ZrRh6Ge4 (space group P-6m2) was studied in r²SCAN, where its elastic constant (C11) equals 308 GPa, its elastic constant (C12) equals 148 GPa, its elastic constant (C13) equals 176 GPa, its elastic constant (C33) equals 280 GPa and its elastic constant (C44) equals 90.3 GPa.